DFT results

Q: What does B2GP-PLYP-D3(BJ)//ωB97X-D3(BJ) give for the gas-phase electron-impact dissociative ionization TaCl2(NH2) + e⁻ → NH2⁺ + TaCl2 + 2e⁻ (remark: not checked against measurements; a ground state's spin is unsure)?
A: The thermochemical threshold energy at 0 K is 15.56 eV.

Q: What does CCSD(T)//ωB97X-D3(BJ) give for the gas-phase dissociative ionization e⁻ + AlMe(PH3) → Al(PH3) + CH3⁺ + 2 e⁻ (remark: not checked against measurements)?
A: The thermochemical threshold energy at 0 K is 12.67 eV.

Task: estimate the B2GP-PLYP-D3(BJ)//ωB97X-D3(BJ) result for the gas-phase ion-pair formation e⁻ + TeO2Br2 → TeOBr2⁺ + O⁻ + e⁻ (remark: not checked against measurements).
Answer: thermochemical threshold energy at 0 K 10.72 eV

Task: estimate the B2GP-PLYP-D3(BJ)//ωB97X-D3(BJ) result for the gas-phase electron-impact dissociative ionization e + SiHClBrI → SiClBrI⁺ + H + 2e (remark: not checked against measurements).
Answer: thermochemical threshold energy at 0 K 11.09 eV

Task: estimate the B2GP-PLYP-D3(BJ)//ωB97X-D3(BJ) result for the electron-impact fragmentation of MoO2Cl(OH) gas into the positive ion MoO2Cl⁺ and the negative ion OH⁻ (remark: not checked against measurements).
Answer: thermochemical threshold energy at 0 K 12.01 eV

Task: estimate the PBE0-D3(BJ)//ωB97X-D3(BJ) result for dissociative electron capture by gaseous AlHFCl to give AlHCl + F⁻ (remark: not checked against measurements).
Answer: thermochemical threshold energy at 0 K 3.23 eV

Task: estimate the B2GP-PLYP-D3(BJ)//ωB97X-D3(BJ) result for the gas-phase dissociative ionization e⁻ + WH2F → WHF + H⁺ + 2 e⁻ (remark: not checked against measurements).
Answer: thermochemical threshold energy at 0 K 16.58 eV

Task: estimate the B2GP-PLYP-D3(BJ)//ωB97X-D3(BJ) result for the gas-phase dissociative electron attachment e⁻ + MeCp → C6H6⁻ (SMILES CC1=CC=C[C]1) + H (parent molecule: methylcyclopentadienyl radical) (remark: not checked against measurements).
Answer: thermochemical threshold energy at 0 K 3.14 eV

Task: estimate the PBE0-D3(BJ)//ωB97X-D3(BJ) result for the gas-phase dissociative electron attachment e⁻ + SeMe(vinyl) → SeMe⁻ + C2H3 (remark: not checked against measurements).
Answer: thermochemical threshold energy at 0 K 1.47 eV

Task: estimate the B2GP-PLYP-D3(BJ)//ωB97X-D3(BJ) result for the gas-phase dissociative ionization e⁻ + ZrH2F2 → ZrH2F⁺ + F + 2 e⁻ (remark: not checked against measurements).
Answer: thermochemical threshold energy at 0 K 14.46 eV

Task: estimate the PBE0-D3(BJ)//ωB97X-D3(BJ) result for the gas-phase dissociative ionization e⁻ + GaMe2(dmp) → GaMe(dmp)⁺ + CH3 + 2 e⁻ (dmp: 3-dimethylaminopropyl) (remark: not checked against measurements).
Answer: thermochemical threshold energy at 0 K 7.90 eV

Q: What does ωB97M-V//ωB97X-D3(BJ) give for the gas-phase dissociative ionization e⁻ + Si(NMe2)2(NEtMe) → Si(NMe2)(NEtMe) + NMe2⁺ + 2 e⁻ (remark: not checked against measurements; a ground state's spin is unsure; the ion is taken intact, though it has a lower isomer)?
A: The thermochemical threshold energy at 0 K is 10.69 eV.

Q: What does CCSD(T)//ωB97X-D3(BJ) give for gas-phase dissociative attachment (e + SiH(SH) → SH + SiH⁻) (remark: not checked against measurements)?
A: The thermochemical threshold energy at 0 K is 2.53 eV.

Task: estimate the B2GP-PLYP-D3(BJ)//ωB97X-D3(BJ) result for the gas-phase ion-pair formation e⁻ + Mo(NtBu)2(NH2) → Mo(NtBu)(NH2)⁻ + NtBu⁺ (rearranged) + e⁻ (remark: not checked against measurements; spin-contaminated).
Answer: thermochemical threshold energy at 0 K 10.43 eV

Q: What does r2SCAN-D4//ωB97X-D3(BJ) give for e + RuI2(CO)3 → CO + RuI2(CO)2+ + 2e (dissociative ionization, gas phase) (remark: not checked against measurements)?
A: The thermochemical threshold energy at 0 K is 9.64 eV.

Task: estimate the r2SCAN-D4//ωB97X-D3(BJ) result for the gas-phase electron-impact dissociative ionization e + AlCl(NH2)2 → Al(NH2)2⁺ + Cl + 2e (remark: not checked against measurements).
Answer: thermochemical threshold energy at 0 K 11.93 eV

Task: estimate the r2SCAN-D4//ωB97X-D3(BJ) result for the appearance of H⁺ from gaseous GeH2(OH) under electron impact (co-products: GeH(OH) + 2 e⁻) (remark: not checked against measurements).
Answer: thermochemical threshold energy at 0 K 15.53 eV

Q: What does PBE0-D3(BJ)//ωB97X-D3(BJ) give for the gas-phase ion-pair formation e⁻ + Ru(Me-amd)(CO) → Ru(CO)⁺ + Me-amd⁻ + e⁻ (Me-amd: N,N'-dimethylacetamidinato) (remark: not checked against measurements)?
A: The thermochemical threshold energy at 0 K is 9.38 eV.

Task: estimate the PBE0-D3(BJ)//ωB97X-D3(BJ) result for the gas-phase dissociative ionization e⁻ + GeBr3 → GeBr2⁺ + Br + 2 e⁻ (remark: not checked against measurements).
Answer: thermochemical threshold energy at 0 K 11.15 eV

Q: What does r2SCAN-D4//ωB97X-D3(BJ) give for the gas-phase dissociative ionization e⁻ + BF(OH) → B(OH)⁺ + F + 2 e⁻ (remark: not checked against measurements)?
A: The thermochemical threshold energy at 0 K is 14.78 eV.

Q: What does PBE0-D3(BJ)//ωB97X-D3(BJ) give for the gas-phase ion-pair formation e⁻ + GeCl(NMe2)2 → GeCl(NMe2)⁺ + NMe2⁻ + e⁻ (remark: not checked against measurements)?
A: The thermochemical threshold energy at 0 K is 8.77 eV.

Q: What does B2GP-PLYP-D3(BJ)//ωB97X-D3(BJ) give for the gas-phase dissociative electron attachment e⁻ + ZrH(NHMe)3 → Zr(NHMe)3⁻ + H (remark: not checked against measurements)?
A: The thermochemical threshold energy at 0 K is 2.94 eV.

Task: estimate the ωB97M-V//ωB97X-D3(BJ) result for the gas-phase dissociative ionization e⁻ + InCl(OiPr) → InCl + OiPr⁺ (rearranged) + 2 e⁻ (remark: not checked against measurements).
Answer: thermochemical threshold energy at 0 K 6.68 eV

Q: What does ωB97M-V//ωB97X-D3(BJ) give for gas-phase dissociative attachment (e + AlH(PH3) → PH3 + AlH⁻) (remark: not checked against measurements)?
A: The thermochemical threshold energy at 0 K is 0.14 eV.